[PBEsol] Ag₃CuTi₂ (space group No. 187): compression modulus = 136 GPa
[PET-OMAD-S (machine-learned potential)] TiPtCu2 (space group I4/mmm): compression modulus = 173 GPa